According to r²SCAN shifted to the HSE06 gap + SOC, ordered BiTe0.5S2.5 [No. 63] has a refractive index at 589 nm (along a) of 3.63, a refractive index at 589 nm (along b) of 3.35 and a refractive index at 589 nm (along c) of 3.84. According to r²SCAN, La3Al [No. 221] has a reflectance (450 nm) of 68 %, a reflectance (550 nm) of 70 %, a reflectance (633 nm) of 71 % and a reflectance (650 nm) of 70 %. At the r²SCAN level, Cs2Mg5Sn3 [No. 139] shows a field gradient Vzz (Cs) of 0.58 ×10²¹ V/m², a field gradient's asymmetry (Cs) of 0.00, a quadrupole coupling size (Cs) of 0.048 MHz and a highest NQR line (Cs) of 0.010 MHz. According to r²SCAN, Y2ZrAlN [No. 123] has an electrons per atom (filled shells, N 2p) of 4.1 and a band centre from the Fermi level (filled shells, N 2p) of -4.36 eV. At the r²SCAN level, Ca2Al3Ge [No. 166] shows a mean Bader basin volume (Ca) of 14.4 Å³, a mean Bader basin volume (Al) of 21.5 Å³ and a mean Bader basin volume (Ge) of 30.8 Å³. At the r²SCAN+rVV10 level, C4H8CaO10P2 [No. 13] shows a hole mass (at 12° from the normal to the bc plane) of 13 m_e. According to r²SCAN+rVV10, HgV2O2F8 [No. 2] has a formation energy of -2.63 eV per atom. According to r²SCAN, C16H14F3NO3 [No. 2] has a r2SCAN gap without the coupling of 3.58 eV. According to r²SCAN, Y2(SO4)3 (yttrium sulphate) [No. 60] has an electron mass (along a) of 2.3 m_e, an electron mass (along c) of 7.3 m_e and an electron mass (along b) of 8.3 m_e. At the r²SCAN+U level, MnGe(BO3)2 [No. 148] shows a magnetic moment of 0.00 μB per atom. At the r²SCAN level, Sc2IrGa5 [No. 139] shows a unscreened plasma energy of free electrons of 5.76 eV, a least unscreened plasma energy over polarisations of 5.38 eV, a lowest plasmon of 14.83 eV, a plasmonic quality −ε1/ε2 at 633 nm of 0.06, a sunlight absorbed by an opaque piece of 36 % and a daylight through a 10 nm film of 18 %. According to r²SCAN+rVV10, AgMgIn2Te4 [No. 42] has a field gradient Vzz (Ag) of 2.10 ×10²¹ V/m², a field gradient's asymmetry (Ag) of 0.52, a field gradient Vzz (Mg) of 0.47 ×10²¹ V/m², a field gradient's asymmetry (Mg) of 0.22, a quadrupole coupling size (Mg) of 2.25 MHz and a highest NQR line (Mg) of 0.670 MHz. At the r²SCAN level, Ca3La2Pd4 [No. 14] shows a field gradient Vzz (La) of 1.70 ×10²¹ V/m², a field gradient's asymmetry (La) of 0.62, a quadrupole coupling size (La) of 8.46 MHz and a highest NQR line (La) of 1.74 MHz. According to r²SCAN, Na2Ca3HfO6 [No. 12] has a volume of 12.9 Å³ per atom. At the HSE06 level, Sb2Te2S [No. 62] shows a calculated band gap of 0.38 eV. At the r²SCAN+rVV10 level, Cs2LiGeCl5 [No. 36] shows an electron effective mass of 1.00 electron masses.